DFT results

1. monoclinic hafnium oxide (P21/c), tantalum–hydrogen defect pair (Ta_Hf–H_i), C1-symmetric defect with net charge -1: PBEsol at r²SCAN's lattice H–Ta bond length at the defect 1.819 Å